DFT results

Within transition-state theory on optB88-vdW//r²SCAN+rVV10, tricarbonyl(trimethylenemethane)ruthenium adsorbed on a full inhibitor layer of trichloro(propyl)silane (bound by Si(nPr)Cl3 + H* → SiC3H7Cl2* + HCl; 2.6 per nm²), less one molecule per cell, on amorphous Si3N4 with 4.3 NH2 and 4.3 NH per nm² (1.16 nm² cell, gas at 10 Pa) (remark: not checked against measurements; one patch of a glass that a learned potential made; the slab has a lower form; with estimated vibrations) is found to have a log10 θ_mol,eq (fractional, non-reactive) at 250 °C of -8.1.
An In atom (neighbours O at 2.08, 2.09, 2.12, 2.20 and 2.46 Å; nearest metal In at 3.26 Å; 3.09 Å from the defect) at interstitial H (charge +1; as a hydroxyl; nearest metals In at 2.9 Å, In at 2.9 Å, In at 2.9 Å, In at 3.1 Å and In at 3.1 Å) in amorphous In2O3 was studied in HSE06 on r²SCAN geometries (remark: such values missed their lab check, which had only other elements; a learned potential made the glass), where its ¹¹⁵In NQCC (C_Q) equals 212 MHz and its quadrupole asymmetry parameter η equals 0.24.
Within RPBE + dilute-defect thermodynamics with r²SCAN vibrations, the point defect Vac_Al in Al2Ti in Cmmm (site of multiplicity 4 and symmetry m2m, with the a axis shorter than b) (remark: the same calculation in r2SCAN missed its lab check on diffusion in compounds) is found to have a log10 of the equilibrium defect concentration per lattice site at 400 °C in the stoichiometric crystal of -15.5, a log10 of the equilibrium defect concentration per lattice site at 400 °C with 0.2 at.% excess Al of -17.2 and a log10 of the equilibrium defect concentration per lattice site at 400 °C with 0.2 at.% excess Ti of -13.8.
Within optB88-vdW on rev-vdW-DF2 geometries, an ordered monolayer of the phosphonic acid C12H11O3P (R-PO(OH)2 → RPO3H* + ½ H2, R = biphenyl-4-yl) on uncoated TiN(100) substrate (surface density 3.2 molecules per nm², 2 in each cell) (remark: this kind of calculation missed its lab check; such changes were mostly too negative; noisy by about 0.05 eV) is found to have a work function shift ΔΦ on coating of -0.31 eV.
The etch reaction MgCl2(s) + 2 THF(g) → MgCl2(THF)2(g) of bulk solid MgCl2 in R-3m was studied in ωB97M-V//r²SCAN+rVV10 (remark: only r2SCAN+rVV10 has a lab check's verdict), where its net reaction energy per atom removed equals 0.23 eV.
Within LAK with a full core hole on r²SCAN geometries, an O atom (neighbours Zn at 1.84 Å (which has 3 O), Zn at 2.01 Å (5 O), In at 2.18 Å (6 O), In at 2.22 Å (6 O); 3.13 Å from the defect) at an O vacancy (charge +2; the missing O was bonded to 1 Ga and 2 Zn; nearest metals Zn at 2.4 Å, Zn at 2.5 Å, Ga at 2.7 Å, In at 2.9 Å and Ga at 3.4 Å) in In-Ga-Zn oxide (amorphous, 5:1:3 metal atomic ratio) (remark: such values missed their lab check; a learned potential made the glass) is found to have a defect-induced shift of the same atom's O K-edge onset of -0.97 eV and a shift in the center of gravity of the O K-edge absorption relative to the same atom without the defect of 0.07 eV.
Within optB88-vdW//r²SCAN+rVV10, the reaction Hf(NMe2)4 → C8H23HfN4* + H* (by C-H scission; Hf(NMe2)4 = tetrakis(dimethylamido)hafnium) at a full inhibitor layer of diethyl sulfide (bound by Et2S → C4H9S* + ½ H2; 2.7 per nm²), less one molecule per cell, on clean (111) surface of copper (1.48 nm² surface unit cell) (remark: not checked against measurements) is found to have an apparent activation energy relative to the separated reactants of 0.00 eV, an energy barrier with respect to the adsorbed state of 1.19 eV and a reaction energy to the adsorbed products, relative to the separated reactants of -0.48 eV.
Within harmonic transition-state theory on RPBE//rev-vdW-DF2, the elementary step AlHCl2* + * → AlCl2* + H* on Ir(111) is found to have a base-10 logarithm of the per-site reverse rate constant in s⁻¹ at 300 °C and unit coverages of 12.5 and a log10 γ at 300 °C, γ = reaction probability per gas-surface collision of 0.0.
Within HSE06-D3(BJ)//r²SCAN+rVV10, the etch step F2(g) → F (on a further Ge) + F (on the site's own Ge), with none of the surface's bonds parted (the first reaction of F2 near the Ge-Ge back bond of (*Ge)2GeF2; once the site has reacted with 1 HF) on hydrogen-passivated Ge(100)-2×1 surface with one hydrogen atom on each dimer atom (1.28 nm² supercell) (remark: not checked against measurements; its electronic state is in doubt) is found to have a ΔE_rxn from isolated reactants to product of -3.79 eV.
an isolated pair of neutral V and Hg atoms (lowest electronic state found, relative to the separate atoms) was studied in scalar-relativistic PBE0 (remark: not checked against measurements), where its V(r = 2.2 Å) equals 1.089 eV, its V(r = 2.4 Å) equals 0.198 eV and its V(r = 2.6 Å) equals -0.169 eV.
Within DFT-PBEsol, the band of the rock of SiH2 bonded to C and Ge (mixed with the rock of CH3 bonded to Si; one mode per cell) at the reacting site after the step SiH3CH3(g) → SiH2CH3* + H* (at the two atoms of one dimer (bare Ge and bare Ge)) on otherwise H-terminated Si(001)-2×1 (2.4 nm² supercell) (remark: not checked against measurements; the product may have lower forms) is found to have an IR intensity per cell from the dynamic dipole normal to the surface of 0.8 km/mol.
the gas-phase dissociative ionization e⁻ + BCl2(OMe) → BCl2 + OCH3⁺ (rearranged) + 2 e⁻ was studied in ωB97M-V//ωB97X-D3(BJ) (remark: not checked against measurements), where its 0 K thermochemical limit for the reaction equals 13.03 eV.
Within r²SCAN+rVV10, a substrate-free MoS2 monolayer with sulfur vacancies on 1/16 of its top-face S sites and adsorbed B2H6 (molecular adsorption, coverage 0.72 nm⁻²) (remark: not checked against measurements) is found to have an adsorption energy E_ads (negative = exothermic) of -0.26 eV.
A C atom (in CH3O3S; bonded to 3 H and S) of reacted MeSO3H (split into CH3O3S (on Al) and H (on O)) on amorphous Al2O3 with 7.2 OH per nm² (coverage 0.90 per nm²) was studied in HSE06 ΔSCF on r²SCAN+rVV10 geometries (remark: its lab check passed, but had no case like this; one small patch, and a learned potential made the glass; the surface is metastable, as it has a lower form; other products may be lower), where its C 1s XPS binding energy referred to the vacuum level of the surface before adsorption and calibrated to a single measured peak equals 291.47 eV.
Within DFT-HSE06, chlorine substituting for oxygen in amorphous indium gallium zinc oxide (In:Ga:Zn = 1:1:4) (mean across sites, EF at CBM, reservoirs ½Cl2 and ½O2) (remark: a learned potential made the glass; not checked against measurements; some of its traps are shallow in r2SCAN, and may ionise in a larger cell) is found to have an E_form, charge state -1 of 2.81 eV.
Within DFT-HSE06, Ta on Ti's site in Pb2ZrTiO6 in R3m (remark: this charge state isn't settled) is found to have a shortest Ta–O bond length, q = +1 of 1.92 angstrom, a magnitude of the Ta displacement from its lattice site for defect charge +1 of 0.06 angstrom, a shortest Ta–O bond length, q = 0 of 1.92 angstrom and a magnitude of the Ta displacement from its lattice site for defect charge 0 of 0.06 angstrom.